DFT results

Crystal, System, Theory, Remark, Smallest interatomic distance between non-bonded adsorbate I and surface Ru atoms [angstrom], Largest I-Si bond length change upon adsorption [angstrom]
"SiI4 on H-precovered Ru(0001) at one monolayer, H in fcc hollows", molecularly adsorbed at 0.99 per nm², r2SCAN+rVV10, "at best metastable, as a reacted form is lower in r2SCAN+rVV10", 4.13, 0.003